DFT results

Bi4 O11 Ru2 in No. 2 | r²SCAN | splitting between the top valence band and the next same-spin band: 0.00 eV
Fe1 K3 O9 Ta2 in No. 164 | HSE | theoretical bandgap energy: 0.00 eV
Co2PdPt in Cmmm | r²SCAN | atomic volume: 13.2 A^3/atom
BaHo2NiO5 in Immm | r²SCAN+U | splitting between the top valence band and the next same-spin band: 0.36 eV
La1 Np3 O12 Tl4 in No. 229 | r²SCAN | electron effective mass for density of states calculations: 4.6 m_0 | effective density of states in the conduction band at 300 K: 2.4e+20 per cm³ | spacing of the two lowest conduction bands in the spin channel of the CBM: 0.00 eV | hole effective mass mp*: 9.7 m_0 | density of states effective mass of holes: 6.8 m_0 | effective DOS Nv (T = 300 K): 4.4e+20 per cm³
langasite-type La3Ga5ZrO14 | r²SCAN with spin–orbit coupling | SOC-induced valence-band spin splitting: 20 meV | VB spin-splitting coefficient α: 0.20 eV Å | spin splitting ΔCB: 0.00 meV
Au3 Ba2 Si1 in No. 25 | r²SCAN | volume-normalised absorption cross-section of a small spherical particle in water over 400–700 nm: 23 μm²/μm³ | volume-normalised absorption cross-section of a small spherical particle in water over 700–1350 nm: 6.6 μm²/μm³
tricopper silicide in No. 225 | r²SCAN | shortest Cu–Cu bond length: 2.48 Å | distance between the nearest copper and silicon atoms: 2.48 Å
Al1 Li2 O12 P3 Sr2 in No. 14 | r²SCAN shifted to the HSE06 gap | n(0): 1.62 | optical dielectric constant: 2.62 | refractive index n (λ = 589 nm): 1.63 | Δn (long-wavelength limit): 0.007 | birefringence at 589 nm: 0.007 | Abbe no.: 83
Br2 Ca1 I1 K1 in No. 63 | r²SCAN+rVV10 | atomic volume: 34.0 A^3/atom
zinc tantalate in No. 150 | r²SCAN | elastic tensor component C11: 331 GPa | elastic tensor component C12: 152 GPa | elastic tensor component C13: 165 GPa | elastic tensor component C33: 345 GPa | elastic tensor component C44: 125 GPa | elastic tensor component C14: 4.0 GPa
Ge1 Ni2 Sr2 in No. 15 | r²SCAN | L* (CIELAB colour): 77 | a* (CIELAB colour): 2 | b* value: 7 | metric chroma C*ab: 7
N2 Ta1 Ti3 in No. 63 | r²SCAN | number of electrons in occupied 3d states per Ti atom: 2.8 | centre of gravity of the occupied Ti 3d states with respect to the Fermi energy: -2.28 eV | number of electrons in occupied 5d states per Ta atom: 3.7 | centre of gravity of the occupied Ta 5d states with respect to the Fermi energy: -2.89 eV | number of electrons in occupied 2p states per N atom: 4.1 | centre of gravity of the occupied N 2p states with respect to the Fermi energy: -5.84 eV
RuC4O4F6 in P-1 | r²SCAN+rVV10 | electron effective mass for density of states calculations: 8.3 m_0 | effective density of states in the conduction band at 300 K: 6e+20 per cm³ | spacing of the two lowest conduction bands in the spin channel of the CBM: 0.07 eV | separation between Ec↑ and Ec↓: 0.96 eV | density of states effective mass of holes: 19 m_0 | effective DOS Nv (T = 300 K): 2.1e+21 per cm³
Ge4 Ir2 La3 in No. 12 | r²SCAN | interband contribution to ε2 at 3 eV: 14 | interband contribution to ε2 at 5 eV: 10
La2Ni4AlP3 in P-4m2 | r²SCAN | orbital-resolved DOS at EF for La 5d (eV⁻¹ per La atom): 0.46 | orbital-resolved DOS at EF for La 4f (eV⁻¹ per La atom): 0.086 | orbital-resolved DOS at EF for Ni 3d (eV⁻¹ per Ni atom): 0.50 | orbital-resolved DOS at EF for Al 3p (eV⁻¹ per Al atom): 0.29 | orbital-resolved DOS at EF for P 3p (eV⁻¹ per P atom): 0.27